compound; symmetry; functional; electrons per atom (filled shells, Ag 4d); band centre from the Fermi level (filled shells, Ag 4d) [eV]; electrons per atom (filled shells, Zn 3d); band centre from the Fermi level (filled shells, Zn 3d) [eV]; electrons per atom (filled shells, Ga 4s); band centre from the Fermi level (filled shells, Ga 4s) [eV]
Sr₂Ag₆ZnGa; C2/m, #12; r²SCAN; 9.9; -5.06; 10; -7.53; 1.5; -6.33